Simulation summary

monoclinic Cd2K2O6Po (space group C2/m)
functional: r2SCAN
mean electron mass: 0.53 m_e

monoclinic CsO4Pu (space group P21/c)
functional: r2SCAN
mean electron mass: 3.50 m_e

orthorhombic Se2V (space group Fmm2)
functional: r2SCAN+rVV10
mean electron mass: 1.30 m_e

rhombohedral Rh2S3 (space group R-3c)
functional: r2SCAN
mean electron mass: 1.30 m_e